Ta(NH2)F(a) + H(a) → Ta(NH2)(a) + HF(a) on an ε-TaN(10-11) slab terminated by N atoms was studied in harmonic transition-state theory on optB88-vdW//rev-vdW-DF2 (remark: the same calculation in rev-vdW-DF2 missed its lab check on barriers; freeing the products takes more than this barrier; a much lower path may exist; a reactant or product has no intact minimum), where its log10 of the forward rate constant in s⁻¹ (200 °C, per site at unit coverages) equals -22.4, its log10 of the forward rate constant in s⁻¹ (300 °C, per site at unit coverages) equals -16.0 and its log10 of the forward rate constant in s⁻¹ (400 °C, per site at unit coverages) equals -11.5.
Within harmonic transition-state theory on RPBE//rev-vdW-DF2, the reaction Rh(EtCp)(CO)2* → Rh(cyclo[C(CHCH3)CHCHCHCH])(CO)2* + H* on Rh(111) (remark: it probably has a faster way to split) is found to have a log10 of the forward rate constant in s⁻¹ (200 °C) of 5.7, a log10 of the forward rate constant in s⁻¹ (300 °C) of 7.0, a log10 of the forward rate constant in s⁻¹ (400 °C) of 7.9 and a log10 of the reaction probability per collision from the gas (300 °C) of -0.4.
Within harmonic transition-state theory on optB88-vdW//rev-vdW-DF2, the reaction AlH(CH3)2Cl* + RhCl2* → AlH(CH3)Cl* + Rh(CH3)Cl2* on Al/Rh-terminated RhAl(110) (remark: the same calculation in rev-vdW-DF2 missed its lab check on barriers; a bond is so stretched that an adsorbate may be little more than its pieces; the barrier may be far too high, as the path may not begin at the reactant's lowest pose) is found to have a log10 of the forward rate constant in s⁻¹ (200 °C, per site at unit coverages) of 1.1, a log10 of the forward rate constant in s⁻¹ (300 °C, per site at unit coverages) of 3.2 and a log10 of the forward rate constant in s⁻¹ (400 °C, per site at unit coverages) of 4.6.
the reaction cyclo[C(CH2CH3)(O)CCCHCH]* → cyclo[C(CH2CH3)(O)CCCCH]* + H* on Ru(10-15) was studied in harmonic transition-state theory on r2SCAN+rVV10//rev-vdW-DF2 (remark: the same calculation in rev-vdW-DF2 missed its lab check on barriers), where its log10 of the forward rate constant in s⁻¹ (200 °C) equals 6.6, its log10 of the forward rate constant in s⁻¹ (300 °C) equals 7.8, its log10 of the forward rate constant in s⁻¹ (400 °C) equals 8.6 and its log10 of the backward rate constant in s⁻¹ (300 °C, per site at unit coverages) equals 6.3.
*AlH2Br → *AlH2 + *Br over Mo(110) was studied in harmonic transition-state theory on rev-vdW-DF2 (remark: this method missed its lab check on barriers; only an estimate, as no saddle converged), where its log10 of the forward rate constant in s⁻¹ (200 °C) equals 12.5, its log10 of the forward rate constant in s⁻¹ (300 °C) equals 12.8, its log10 of the forward rate constant in s⁻¹ (400 °C) equals 12.9, its log10 of the backward rate constant in s⁻¹ (300 °C, per site at unit coverages) equals 8.7 and its log10 of the reaction probability per collision from the gas (300 °C) equals 0.0.
the reaction SiBr2I* → SiBrI* + Br* on Si-terminated Mo5Si3(110) was studied in harmonic transition-state theory on rev-vdW-DF2 (remark: this method missed its lab check on barriers; the saddle has no imaginary mode on a rigid slab), where its log10 of the forward rate constant in s⁻¹ (200 °C) equals 8.3, its log10 of the forward rate constant in s⁻¹ (300 °C) equals 9.0, its log10 of the forward rate constant in s⁻¹ (400 °C) equals 9.5 and its log10 of the backward rate constant in s⁻¹ (300 °C, per site at unit coverages) equals 1.3.
the reaction CNH2* → NH2* + C* on Si-terminated CoSi2(111) was studied in harmonic transition-state theory on rev-vdW-DF2 (remark: this method missed its lab check on barriers), where its log10 of the forward rate constant in s⁻¹ (200 °C) equals -3.2, its log10 of the forward rate constant in s⁻¹ (300 °C) equals -0.4 and its log10 of the forward rate constant in s⁻¹ (400 °C) equals 1.6.
*CH2NC → *CHNC + *H over Co(0001) was studied in harmonic transition-state theory on r2SCAN+rVV10//rev-vdW-DF2 (remark: the same calculation in rev-vdW-DF2 missed its lab check on barriers), where its log10 of the forward rate constant in s⁻¹ (200 °C) equals 9.4, its log10 of the forward rate constant in s⁻¹ (300 °C) equals 10.0, its log10 of the forward rate constant in s⁻¹ (400 °C) equals 10.4 and its log10 of the backward rate constant in s⁻¹ (300 °C, per site at unit coverages) equals 9.0.
Within harmonic transition-state theory on optB88-vdW//rev-vdW-DF2, the reaction SiN(C(CH3)(NCH3))(CH3)* → Me-amd* + Si* on Sc/Si-terminated ScSi(010) (axes c < a < b) (Me-amd: N,N'-dimethylacetamidinate) (remark: the same calculation in rev-vdW-DF2 missed its lab check on barriers; the program warned about an electronic state) is found to have a log10 of the forward rate constant in s⁻¹ (200 °C) of 12.1, a log10 of the forward rate constant in s⁻¹ (300 °C) of 12.2, a log10 of the forward rate constant in s⁻¹ (400 °C) of 12.3 and a log10 of the backward rate constant in s⁻¹ (300 °C, per site at unit coverages) of 1.7.
the reaction Ir(EtCp)(cod)* → Ir(cyclo[C(CHCH3)CHCHCHCH])(cod)* + H* on Ir(111) precovered with 0.6 (EtCp) per nm² (1.61 nm² cell, cod: 1,5-cyclooctadiene) was studied in harmonic transition-state theory on r2SCAN+rVV10//rev-vdW-DF2 (remark: the same calculation in rev-vdW-DF2 missed its lab check on clean surfaces' barriers; may be too fast, as any rise to the separated fragments isn't counted), where its log10 of the forward rate constant in s⁻¹ (200 °C) equals 6.1, its log10 of the forward rate constant in s⁻¹ (300 °C) equals 7.3 and its log10 of the forward rate constant in s⁻¹ (400 °C) equals 8.1.
the reaction SiH2N(CH3)2* → N(CH3)2* + SiH2* on Si-terminated hexagonal MoSi2(10-11) was studied in harmonic transition-state theory on r2SCAN+rVV10//rev-vdW-DF2 (remark: the same calculation in rev-vdW-DF2 missed its lab check on barriers; the surface itself rearranges; further bonds break past the saddle), where its log10 of the forward rate constant in s⁻¹ (200 °C) equals 8.4, its log10 of the forward rate constant in s⁻¹ (300 °C) equals 9.2 and its log10 of the forward rate constant in s⁻¹ (400 °C) equals 9.7.
the fragmentation of adsorbed CH3NH into CH3 and NH adspecies on Si-terminated NiSi2(111) was studied in harmonic transition-state theory on rev-vdW-DF2 (remark: this method missed its lab check on barriers), where its log10 of the forward rate constant in s⁻¹ (200 °C) equals -13.9, its log10 of the forward rate constant in s⁻¹ (300 °C) equals -9.2, its log10 of the forward rate constant in s⁻¹ (400 °C) equals -6.0 and its log10 of the backward rate constant in s⁻¹ (300 °C, per site at unit coverages) equals -8.4.